Computed values

GFN1-xTB (tight binding) predicts that V3Ti3C2N4 (space group C2/m) (+1.2% biaxial strain in the (001) plane) has a volume of 8.7 Å³ per atom.

revPBE gives a two-dimensional crystal of iridium niobium sulfide IrNbS4 (on the lattice of TaNbS4) (remark: doubtful: the gap is so narrow that the bands may be crossed or inverted) a computed smallest direct gap of 0.209 eV.

PBEsol gives Hf2Ti3C2N3 (space group Cm) (-3% biaxial strain in the (010) plane) a longest distance from N to its first shell of neighbours of 2.218 Å and a strain normal to the (010) plane of 1.775 %.

PET-MAD-S 1.6 (machine-learned potential) gives Cu3PAs (space group Pmm2) a formation energy of 0.05 eV per atom.

PBEsol gives InGa2AlSe6 (space group R3) a volume of 22.0 Å³ per atom.

PBE predicts that IrRh2Co9 intermetallic (space group P-62m) (+2.25% biaxial strain in the (0001) plane) has a spin polarisation near the Fermi level of -36.69 %, a largest spin moment on one atom of 1.790 μB, an energy relative to the unstrained cell of 15.91 meV/atom and a mean in-plane stress, positive in tension of 9.213 GPa.

PET-OMat-S (machine-learned potential) gives the yttrium indium nitride YInN2 (space group R-3m) a volume of 13.9 Å³ per atom.

PBEsol predicts that the barium yttrium manganese oxide BaYMn2O5 (space group P4/mmm) (-1.2% uniaxial strain along [001]) (remark: not the ground state) has a mean transverse strain of -0.171 %.